Calculated properties

formula	space group	theory	computed min. direct gap [eV]
K2 La2 O10 Zr3	P2_1/c	HSE06	5.26
Ca3 O12 Te2 Zn3	Ia-3d	HSE06	4.23